Compound, Space group, Theory, Result
AuCu4Ag2In2, "C2/m, monoclinic", r2SCAN meta-GGA, density 10.57 g/cm³; mean distance to the nearest neighbour 2.657 Å; lattice constant a 9.417 Å; lattice constant b 3.540 Å; lattice constant c 8.886 Å; β of the conventional cell 108.1 °
BiSb3P4S4, P1, HSE06+D3, density 4.231 g/cm³; mean distance to the nearest neighbour 2.248 Å; lattice constant a 6.075 Å; lattice constant b 7.547 Å; lattice constant c 8.047 Å; mean distance from Sb to its 2 nearest neighbours 2.514 Å
Sc2Hf2Pd9Pt3, "I4/mmm, tetragonal", r2SCAN meta-GGA, density 13.08 g/cm³; mean distance to the nearest neighbour 2.804 Å; lattice constant a 5.620 Å; lattice constant c 16.00 Å; mean distance from Pt to its 12 nearest neighbours 2.813 Å; mean distance from Pd to its 12 nearest neighbours 2.817 Å
Ti4Mn3Ir, "Pmmm, orthorhombic", GGA-PBEsol, density 8.627 g/cm³; mean distance to the nearest neighbour 2.534 Å; lattice constant a 2.969 Å; lattice constant b 4.258 Å; lattice constant c 8.350 Å; mean distance from Ti to its 8 nearest neighbours 2.579 Å